DFT results

tetragonal GeS2 in I-42d
functional: HSE06
calculated widest DOS gap near the Fermi level E_F: 3.569 eV
calculated highest occupied to lowest unoccupied eigenvalue gap: 3.569 eV
measured: GeS2 (phase not stated): band gap 3.4 eV

Zr₄Al in I4/m, (001) surface plane, 6.4 Å film
functional: HSE06
calculated VBM–CBM gap: 0.00 eV

InGeGaTe₃ in P3m1, neutral Te vacancy defect (next to 3 Ga and 3 Ge), 24-atom cell, from the pure elements
functional: r²SCAN
formation energy E_f: 1.59 eV

IrAl₃ in P6₃/mmc, In substituting for Ir, 25% In
functional: r²SCAN
near-Fermi-level density of states (DOS, window half-width ≈ 0.4 eV): 0.199 states/eV per atom

AuAgCuIn3 in C2/m
functional: PBEsol
calculated VBM–CBM gap: 0.00 eV

Mo5Se8Te2, sheet
functional: r²SCAN
IP: 5.34 eV

Sc₅SbTe₄ in I4/m, neutral Te vacancy defect, 30-atom cell
functional: PBEsol
near-Fermi-level density of states (DOS, window half-width ≈ 0.4 eV): 0.649 states/eV per atom

YPdSn in P31m, Pt substituting for Pd (next to 6 Sn and 3 Y), 1 in 9
functional: BLYP
near-Fermi-level density of states (DOS, window half-width ≈ 0.4 eV): 0.409 states/eV per atom